neutral loss of RhH$_{2}$ from rearranged gaseous RhH$_{2}$Cl⁺ yielding Cl⁺ | ωB97M-V//ωB97X-D3(BJ) (remark: not checked against measurements; a ground state's spin is unsure) | energy of dissociation at 0 K 6.88 eV
gas-phase dissociation Mo(CO)(CNMe)⁻ → Mo(CO)⁻ + CNMe, CNMe: methyl isocyanide | ωB97M-V//ωB97X-D3(BJ) (remark: not checked against measurements; unsure, as CCSD(T) disagrees; a ground state's spin is unsure; spin-contaminated) | energy of dissociation at 0 K 1.59 eV
loss of F⁺ from gas-phase GeF$_{3}$I⁺ leaving neutral GeF$_{2}$I | ωB97M-V//ωB97X-D3(BJ) (remark: not checked against measurements) | energy of dissociation at 0 K 11.89 eV
gas-phase dissociation GaMe3(NCMe)⁺ → GaMe2(NCMe) + CH3⁺, NCMe: acetonitrile | ωB97M-V//ωB97X-D3(BJ) (remark: not checked against measurements) | energy of dissociation at 0 K 5.52 eV
gas-phase dissociation GeH2(NH2)⁺ → GeH2⁺ (as loosely held pieces) + NH2 | ωB97M-V//ωB97X-D3(BJ) (remark: not checked against measurements) | energy of dissociation at 0 K 4.41 eV
breakup of the free negative ion Ta(SiH$_{3}$)F$_{4}$⁻ into Ta(SiH$_{3}$)F$_{3}$⁻ and F fragments | ωB97M-V//ωB97X-D3(BJ) (remark: not checked against measurements) | energy of dissociation at 0 K 6.01 eV
loss of F⁺ from gas-phase C$_{6}$F$_{14}$⁺ leaving neutral CF$_{3}$CF$_{2}$CFCF$_{2}$CF$_{2}$CF$_{3}$, parent molecule: perfluorohexane | ωB97M-V//ωB97X-D3(BJ) (remark: not checked against measurements) | energy of dissociation at 0 K 10.57 eV
H⁻ formation from gas-phase ZrHF$_{3}$⁻ by neutral loss of ZrF$_{3}$ | ωB97M-V//ωB97X-D3(BJ) (remark: not checked against measurements) | energy of dissociation at 0 K 2.93 eV
the gas-phase dissociation HCOCl⁻ (in loosely held pieces) → ClCO⁻ (as loosely held pieces) + H | ωB97M-V//ωB97X-D3(BJ) (remark: not checked against measurements) | energy of dissociation at 0 K 1.08 eV
loss of CN⁺ from gaseous CHF$_{2}$CN⁺ to leave neutral CHF$_{2}$, parent molecule: difluoroacetonitrile | ωB97M-V//ωB97X-D3(BJ) (remark: not checked against measurements) | energy of dissociation at 0 K 5.91 eV
gas-phase dissociation BH2(OiPr)⁺ → BH2 + OiPr⁺ (rearranged) | ωB97M-V//ωB97X-D3(BJ) (remark: not checked against measurements) | energy of dissociation at 0 K 1.70 eV
reaction ZrFCl$_{3}$⁺(g) → ZrCl$_{3}$⁺(g) + F(g) | ωB97M-V//ωB97X-D3(BJ) (remark: not checked against measurements) | energy of dissociation at 0 K 3.01 eV
the gas-phase dissociation ZnEt(OH)⁻ → Zn(OH) + C2H5⁻ | ωB97M-V//ωB97X-D3(BJ) (remark: not checked against measurements; the ion is at best metastable) | energy of dissociation at 0 K 3.00 eV
gas-phase dissociation SiHMe2⁺ → SiHMe + CH3⁺ | ωB97M-V//ωB97X-D3(BJ) (remark: not checked against measurements) | energy of dissociation at 0 K 5.81 eV
gas-phase dissociation MoEtCl⁺ → MoCl + C2H5⁺ | ωB97M-V//ωB97X-D3(BJ) (remark: not checked against measurements) | energy of dissociation at 0 K 2.84 eV
the gas-phase dissociation AlCl(AsH3)⁻ → AlCl⁻ + AsH3 | ωB97M-V//ωB97X-D3(BJ) (remark: not checked against measurements) | energy of dissociation at 0 K 0.12 eV